Calculated properties

We ran r²SCAN and r²SCAN+rVV10 on NdRbS2 in R-3m, #166 and found that its highest polar longitudinal frequency is 287 cm-1.
We ran r²SCAN+rVV10 and r²SCAN on Zn3HgTe4 in Pmn21, #31 (remark: signs depend on the cell's orientation) and found that its piezoelectric stress coefficient (e15) is -0.04 C/m², its piezoelectric stress coefficient (e24) is -0.04 C/m², its piezoelectric stress coefficient (e31) is -0.06 C/m², its piezoelectric stress coefficient (e32) is -0.05 C/m² and its piezoelectric stress coefficient (e33) is -0.04 C/m².
When half-Heusler CoTiAs is calculated with r²SCAN, the highest phonon frequency is 361 cm-1, the highest longitudinal phonon frequency at gamma is 361 cm-1, the mean phonon frequency is 235 cm-1, the Debye temperature of the mean phonon frequency is 451 K, the widest phonon gap is 13 cm-1 and the zero point energy is 43.7 meV/atom.
We ran r²SCAN+U on MnTiTeO6 in P-31c and found that its rms displacement along one axis at 0 K (Mn) is 0.046 Å, its rms displacement along one axis at 0 K (Ti) is 0.041 Å, its rms displacement along one axis at 0 K (Te) is 0.030 Å and its rms displacement along one axis at 0 K (O) is 0.054 Å.
We ran r²SCAN+U and HSE06 on CrBiAsO6 in C2, #5 and found that its strongest infrared line is 494 cm-1, its strongest infrared line's intensity is 1735 km/mol, its total infrared intensity is 10744 km/mol and its highest polar longitudinal frequency is 758 cm-1.
We ran r²SCAN on BeZnO2 in I-42d, #122 and found that its refractive indices for light polarised (across c) is 1.896 and its refractive indices for light polarised (along c) is 1.877.
When Ti4ZrN6 in Cmcm, #63 is calculated with GGA-PBEsol, the resistivity at 300 K is 74 μΩ cm.
When huntite-type thulium aluminum borate is calculated with r²SCAN, the rms displacement along one axis at 0 K (Tm) is 0.032 Å, the rms displacement along one axis at 0 K (Al) is 0.042 Å, the rms displacement along one axis at 0 K (B) is 0.049 Å and the rms displacement along one axis at 0 K (O) is 0.052 Å.